When Mn<sub>7</sub>Co<sub>3</sub>O<sub>11</sub> in No. 4 (element: Mn) is calculated with PBEsol+U+V (U and V by linear response), the maximum atomic moment m<sub>max</sub> within PBEsol+U+V is 4.06 μ_B.
We ran PBEsol+U+V (U and V by linear response) on CoCuO<sub>2</sub> delafossite (element: Co) and found that its maximum atomic moment m<sub>max</sub> within PBEsol+U+V is 0.00 μ_B.
We ran PBEsol+U+V (U and V by linear response) on NiCs<sub>3</sub>O<sub>3</sub> in No. 2 (element: Ni) and found that its maximum atomic moment m<sub>max</sub> within PBEsol+U+V is 1.76 μ_B.